DFT results

At the optB88-vdW//rev-vdW-DF2 level, the dissociation of adsorbed SiH3Cl into adsorbed SiH3 and Cl on the Si-terminated C54-TiSi2(111) surface precovered with 3.7 N(CH3)2/nm² (1.36 nm² surface supercell) (remark: the same calculation in rev-vdW-DF2 missed its lab check on clean surfaces' barriers; an adsorbed state may be short-lived; it may split as it lands; the layer rearranges into a higher form than its reference, and a lower one may exist) shows a reaction barrier measured from the adsorbed reactant of 0.85 eV. At the rev-vdW-DF2 level, the reaction H2O* → OH* + H* on Ru(0001) precovered with 1.3 dmbd per nm² (1.59 nm² cell, dmbd: 2,3-dimethylbutadiene) (remark: this method missed its lab check on clean surfaces' barriers) shows a reaction barrier measured from the adsorbed reactant of 0.67 eV and an ETS − E(separately adsorbed products) of 1.13 eV. At the RPBE//rev-vdW-DF2 level, the reaction H2* → 2 H* on Mo(110) precovered with 1.7 PhMe per nm² (1.75 nm² surface supercell) (remark: the search may have missed a lower arrangement of the layer) shows a reaction barrier measured from the adsorbed reactant of 0.05 eV, an ETS − E(separately adsorbed products) of 1.22 eV and a saddle-point energy with respect to the gaseous reactant of -0.08 eV. At the rev-vdW-DF2 level, the reaction Ni(CH2CHCH2)(Cp)* → Ni(cyclo[CCHCHCHCH])(CH2CHCH2)* + H* on Al-terminated NiAl(100) (remark: this method missed its lab check) shows a reaction barrier measured from the adsorbed reactant of 1.26 eV and a saddle-point energy with respect to the gaseous reactant of -2.43 eV. According to RPBE//rev-vdW-DF2, the surface reaction MoO2I_ads → MoO2_ads + I_ads on tetragonal MoSi2(110) terminated by both Mo and Si atoms (remark: the saddle has no imaginary mode on a rigid slab) has a reaction barrier measured from the adsorbed reactant of 0.48 eV. At the RPBE//rev-vdW-DF2 level, the reaction Al(C2H5)Cl* → Al(C2H5)* + Cl* on Al/Ru-terminated RuAl(110) (remark: the top lies below the separated reactants or products) shows a reaction barrier measured from the adsorbed reactant of -0.03 eV. At the optB88-vdW//rev-vdW-DF2 level, the reaction Si2H6* → 2 SiH3* on Ni/Si-terminated NiSi(111) precovered with 1.9 (Cp) per nm² (1.54 nm² surface supercell) (remark: the same calculation in rev-vdW-DF2 missed its lab check on clean surfaces' barriers; only an estimate, as no saddle converged) shows a reaction barrier measured from the adsorbed reactant of 0.66 eV, an ETS − E(separately adsorbed products) of 2.17 eV and a saddle-point energy with respect to the gaseous reactant of 0.08 eV. At the r²SCAN+rVV10//rev-vdW-DF2 level, the reaction Ti(CH2)(CH3)* → Ti(CH3)* + CH2* on Si/Ti-terminated Ti5Si3(0001) (remark: the same calculation in rev-vdW-DF2 missed its lab check; run without spin, with rev-vdW-DF2's change with spin added; the program warned about an electronic state) shows a reaction barrier measured from the adsorbed reactant of 0.04 eV. At the r²SCAN+rVV10//rev-vdW-DF2 level, BF3(ads) → BF2(ads) + F(ads) on the Ir(100) surface (remark: the same calculation in rev-vdW-DF2 missed its lab check) shows a reaction barrier measured from the adsorbed reactant of 0.59 eV and a saddle-point energy with respect to the gaseous reactant of 0.28 eV. At the RPBE//rev-vdW-DF2 level, the reaction Rh(Me-amd)(CO)2* → Rh(CO)2* + Me-amd* on Rh(111) precovered with 10.2 O per nm² (1.57 nm² cell, Me-amd: N,N'-dimethylacetamidinate) (remark: DFT didn't follow the whole path; the reactant is unbound in this method, so this means little) shows a reaction barrier measured from the adsorbed reactant of 1.03 eV. According to optB88-vdW//rev-vdW-DF2, the reaction Al(N(CH3)3)* → Al* + N(CH3)3* on Al/Cu-terminated η2-CuAl(001) (axes b < c < a) (remark: the same calculation in rev-vdW-DF2 missed its lab check) has a reaction barrier measured from the adsorbed reactant of 0.71 eV. At the RPBE//rev-vdW-DF2 level, the reaction AlH2(CH3)* → AlH(CH3)* + H* on Al/Cu-terminated θ-CuAl2(101) shows a reaction barrier measured from the adsorbed reactant of 0.21 eV and a saddle-point energy with respect to the gaseous reactant of -0.93 eV. According to rev-vdW-DF2, Si2H6(a) → SiH3SiH2(a) + H(a) on Si-terminated NiSi2(111) predosed to a coverage of 9.5 Cl atoms/nm² (1.15 nm² surface supercell) (remark: this method missed its lab check on clean surfaces' barriers; the surface itself rearranges; the layer rearranges into a higher form than its reference, and a lower one may exist) has a reaction barrier measured from the adsorbed reactant of 1.56 eV, an ETS − E(separately adsorbed products) of 0.97 eV and a saddle-point energy with respect to the gaseous reactant of 1.30 eV. According to rev-vdW-DF2, the dissociation of adsorbed SiHCl3 into adsorbed SiCl3 and H on Co/Si-terminated CoSi(100) at a preadsorbed Si coverage of 13.7 nm⁻² (1.17 nm² surface supercell) (remark: this method missed its lab check on clean surfaces' barriers) has a reaction barrier measured from the adsorbed reactant of 0.67 eV and a saddle-point energy with respect to the gaseous reactant of 0.23 eV. At the RPBE//rev-vdW-DF2 level, the reaction Al(CH3CH(CH2)CH3)2(Cp)* → Al(CH3CH(CH2)CH3)2* + (Cp)* on Al-terminated Ni2Al3(10-11) (remark: an adsorbate's ring lies on the surface, and has nearly left its metal) shows a reaction barrier measured from the adsorbed reactant of 0.06 eV. At the RPBE//rev-vdW-DF2 level, the reaction SiFCH3* → SiCH3* + F* on Si-terminated ZrSi2(021) (axes c < a < b) (remark: the barrier may be too low, as DFT didn't follow the whole path) shows a reaction barrier measured from the adsorbed reactant of 0.60 eV.